crystal; case; functional; net magnetization [μ_B/atom]
Cr2IBr5; sheet; r2SCAN; 0.75